| Crystal | System | Theory | Remark | Result |
|---|---|---|---|---|
| the reaction Al(N(CH3)2)2(acac)* → Al(N(CH3)2)(acac)* + N(CH3)2* on Al/Ir-terminated IrAl(110) | acac: acetylacetonate | RPBE//rev-vdW-DF2 | - | energy of the transition state relative to the gas-phase reactant 0.94 eV |
| Cl_O in a-InGaZnO4 | O site originally coordinated by Zn (1.96 Å) and two In (2.03 and 2.08 Å) | HSE06 | a learned potential made the glass; not checked against measurements; one site in one model | reaction energy of filling the O vacancy (negative if favourable) (from ½Cl2, charge 0 when empty and +1 when filled, Fermi level at the conduction band minimum) -1.61 eV; reaction energy of filling the O vacancy (negative if favourable) (from ½Cl2, charge +2 when empty and +1 when filled, Fermi level at the conduction band minimum) -1.79 eV |
| the fcc Cu(111) / MnP-type PdSi(010) junction | listed from the bottom up, matched at 24:4 surface cells, strained by up to 1.4%, each crystal's close-packed rows turned from the last one's by 5° | r2SCAN | an idealized interface | net Bader charge per area of the lower Cu 0.0 e/nm²; net Bader charge per area of the upper PdSi 0.0 e/nm² |
| amorphous Si3N4 with 4.3 NH2 and 4.3 NH per nm² | reaction [C2H3O2]* + Hf(MeCp)2Me(OMe) → Me* + [C2H3O2]Hf(MeCp)2(OMe) (Hf(MeCp)2Me(OMe) = methoxo(methyl)bis(methylcyclopentadienyl)hafnium) at a full inhibitor layer of acetic acid (bound by AcOH + NH2* → C2H3O2* + NH3; 4.3 per nm²), less one molecule per cell,, 1.16 nm² cell, gas at 10 Pa | transition-state theory on HSE06-D3(BJ)//r²SCAN+rVV10 | not checked against measurements; an unconfirmed saddle; its edge-sharing tetrahedra may be unusually reactive; one patch of a glass that a learned potential made; the slab has a lower form; with estimated vibrations | log10 of the net rate per site in s⁻¹, ignoring competing reactions (150 °C) -20.9; log10 of the net rate per site in s⁻¹, ignoring competing reactions (250 °C) -17.9; log10 of the net rate per site in s⁻¹, ignoring competing reactions (350 °C) -15.9 |